First-principles data

PBEsol ΔSCF on r2SCAN+rVV10 geometries gives a surface Ta atom (bonded to H and 10 Ta; level with the adsorbate-free surface's top heavy atom; one of 2 alike) beside reacted SiHCl3 (split into ClSi (on Ta), H (on Ta) and 2 × Cl (on Ta)) on clean (110) surface of tantalum (adsorbate coverage of 0.81 per nm²) (remark: its lab check passed, but had no case like this; other products may be lower) a Ta 4f7/2 BE (vs. EF, one-point calibration to experiment) of 21.87 eV and a XPS chemical shift of Ta 4f7/2 from the substrate component of 0.30 eV. PBEsol ΔSCF on r2SCAN+rVV10 geometries predicts that a Ta atom (in C8H24N4Ta; bonded to 4 N, and to 2 O of the surface) of the adsorbed product of the step O-H* + Ta(NMe2)5 → O-Ta(NMe2)4* + HNMe2 on hydroxylated monoclinic HfO2(-111), with 2.3 terminal OH, 2.3 bridging OH and 2.3 H2O per nm² (coverage 0.76 per nm²) (remark: its lab check passed, but had no case like this; its calibration, in a metal, may not carry over; the product may have lower forms; less sure for a transition metal in a compound) has a Ta 4f7/2 BE (vs. E_vac of the adsorbate-free surface, one-point calibration to experiment) of 29.65 eV. r2SCAN ΔSCF on r2SCAN+rVV10 geometries gives a surface Ta atom (bonded to 5 N, and to C of the adsorbate; 0.6 Å below the adsorbate-free surface's top heavy atom; one of 2 alike) beside intact adsorbed benzene on clean, distorted cubic TaN(100) surface (adsorbate coverage of 0.65 per nm²) (remark: its lab check passed, but had no case like this; the thin slab distorts; the surface is metastable, as it has a lower form; the slab is probably too thin, so it may be 0.4 eV off; its calibration, in a metal, may not carry over) a Ta 4f7/2 BE (vs. EF, one-point calibration to experiment) of 23.83 eV.